{"compound": "an N vacancy near the interface of SiO2 on the polar faces of Al0.25Ga0.75N", "system": "5.9 Å into the Al0.25Ga0.75N from interface 2, the N face, (000-1), of Al0.25Ga0.75N against SiO2, total charge +2, reaction: H in the N vacancy → the vacancy + H on a nearby anion", "method": "r2SCAN + harmonic transition-state theory", "remark": "one path at one site in one model; only H's modes are counted; no tunnelling; not checked against measurements", "factor by which the forward reaction is faster with hydrogen than with deuterium at 125 °C": 1.2, "factor by which the forward reaction is faster with hydrogen than with deuterium at 400 °C": 1.3}
{"compound": "an N vacancy near the interface of Al2SiO5 on GaN(0001)", "system": "0.8 Å into the GaN from interface 2, the N face, (000-1), of GaN against Al2SiO5, total charge +1, reaction: among the atoms of the N vacancy + H2, a step that breaks Ga-H and Si-H and forms Ga-H and Si-H", "method": "r2SCAN + harmonic transition-state theory", "remark": "one path at one site in one model; a more direct path may be much lower; only H's modes are counted, with one too many at the saddle; no tunnelling; not checked against measurements", "factor by which the forward reaction is faster with hydrogen than with deuterium at 125 °C": 1.1, "factor by which the forward reaction is faster with hydrogen than with deuterium at 400 °C": 1.0, "H/D KIE for the reverse step at 125 °C": 1.1, "H/D KIE for the reverse step at 400 °C": 1.0}
{"compound": "near-interface O vacancy at Al2O3 on cation-terminated In0.5Ga0.5As(001)", "system": "1.0 Å into the amorphous Al2O3 from interface 1, the upper cation-terminated (001) face of In0.5Ga0.5As against Al2O3, total charge +2, reaction: H in the O vacancy + H on a nearby anion → the vacancy + H2", "method": "r2SCAN + harmonic transition-state theory", "remark": "one path at one site in one model; only H's modes are counted; no tunnelling; not checked against measurements", "factor by which the forward reaction is faster with hydrogen than with deuterium at 125 °C": 2.9, "factor by which the forward reaction is faster with hydrogen than with deuterium at 400 °C": 2.1, "H/D KIE for the reverse step at 125 °C": 2.0, "H/D KIE for the reverse step at 400 °C": 1.9}
{"compound": "regular Zr-O bond near the interface of monoclinic ZrO2(001) on amorphous SiO2", "system": "0.3 Å into the monoclinic ZrO2 from interface 1, total charge 0, reaction: Zr-O + H2 → Zr-H + H-O", "method": "r2SCAN + harmonic transition-state theory", "remark": "one path at one site in one model; only H's modes are counted; no tunnelling; not checked against measurements", "factor by which the forward reaction is faster with hydrogen than with deuterium at 125 °C": 1.5, "factor by which the forward reaction is faster with hydrogen than with deuterium at 400 °C": 1.7, "H/D KIE for the reverse step at 125 °C": 3.5, "H/D KIE for the reverse step at 400 °C": 2.3}
{"compound": "V_O centre in the near-interface region of the SiO2/4H-SiC(11-20) system", "system": "0.0 Å into the amorphous SiO2 from interface 1, total charge +1, reaction: Si-H-Si → Si-Si + H on a nearby anion", "method": "r2SCAN + harmonic transition-state theory", "remark": "one path at one site in one model; only H's modes are counted; no tunnelling; not checked against measurements", "factor by which the forward reaction is faster with hydrogen than with deuterium at 125 °C": 1.9, "factor by which the forward reaction is faster with hydrogen than with deuterium at 400 °C": 1.6, "H/D KIE for the reverse step at 125 °C": 3.8, "H/D KIE for the reverse step at 400 °C": 2.3}
{"compound": "regular Hf-O bond near the interface of an orthorhombic HfO2(100) film on amorphous SiO2", "system": "0.6 Å into the orthorhombic HfO2 from interface 1, total charge 0, reaction: Hf-O + H2O → Hf-OH + H-O", "method": "r2SCAN + harmonic transition-state theory", "remark": "one path at one site in one model; a route with other bond changes is lower; only H's modes are counted, with one too many at the saddle; no tunnelling; not checked against measurements", "factor by which the forward reaction is faster with hydrogen than with deuterium at 125 °C": 1.1, "factor by which the forward reaction is faster with hydrogen than with deuterium at 400 °C": 1.1, "H/D KIE for the reverse step at 125 °C": 1.0, "H/D KIE for the reverse step at 400 °C": 1.0}
{"compound": "Si dangling bond back-bonded to two Si and one O near the HfO2/Si(001) interface", "system": "0.6 Å into the Si from interface 2, the lower (001) face of Si against HfO2, total charge 0, reaction: Si-H + HF → Si-F + H2", "method": "r2SCAN + harmonic transition-state theory", "remark": "one path at one site in one model; only H's modes are counted; no tunnelling; not checked against measurements", "factor by which the forward reaction is faster with hydrogen than with deuterium at 125 °C": 2.1, "factor by which the forward reaction is faster with hydrogen than with deuterium at 400 °C": 1.7, "H/D KIE for the reverse step at 125 °C": 1.6, "H/D KIE for the reverse step at 400 °C": 1.7}
{"compound": "an O vacancy near the interface of orthorhombic Hf0.5Zr0.5O2(100) on amorphous SiO2", "system": "1.8 Å into the orthorhombic Hf0.5Zr0.5O2 from interface 1, total charge +2, reaction: H in the O vacancy + H on a nearby anion → the vacancy + H2", "method": "r2SCAN + harmonic transition-state theory", "remark": "one path at one site in one model; may include a change elsewhere in the stack; the reactants have a lower arrangement; only H's modes are counted; no tunnelling; not checked against measurements", "factor by which the forward reaction is faster with hydrogen than with deuterium at 125 °C": 2.8, "factor by which the forward reaction is faster with hydrogen than with deuterium at 400 °C": 2.0}